Calculated properties

r²SCAN predicts that LiMg2ReO6 in R3 has a magnetic moment of 0.00 μB per atom. r²SCAN+rVV10 gives Li2TiCl6 in C2/m a calculated band gap of 2.39 eV.